Simulation summary

Within r2SCAN+rVV10, Co(CO)3(NO) adsorbed on a full inhibitor layer of aniline (bound by aniline → C6H6N* + ½ H2; 4.5 per nm²), less one molecule per cell, on bare TiN(100) slab (surface cell area 1.78 nm²) (remark: not checked against measurements; it binds more strongly between the inhibitors) is found to have a molecular adsorption energy (negative if bound) of -0.53 eV.

(cyclopentadienyl)tris(dimethylamido)zirconium adsorbed on a full inhibitor layer of butanethiol (bound by BuSH + OH* → C4H9S* + H2O; 3.3 per nm²) on a-HfO$_2$ slab with 6.7 surface OH per nm² (surface cell area 1.19 nm²) was studied in rev-vdW-DF2//r2SCAN+rVV10 (remark: not checked against measurements; one patch of a glass that a learned potential made), where its molecular adsorption energy (negative if bound) equals -0.68 eV.

MoCl5 adsorbed on a full inhibitor layer of aniline (bound by aniline → C6H6N* + ½ H2; 3.5 per nm²) on (110) face of tungsten with a half monolayer of atomic oxygen adsorbed in threefold hollow positions (2×1 periodicity) (surface cell area 1.70 nm²) was studied in optB88-vdW//r2SCAN+rVV10 (remark: not checked against measurements; the adsorbed precursor is ionized, so this holds only at about one per cell), where its molecular adsorption energy (negative if bound) equals -0.98 eV.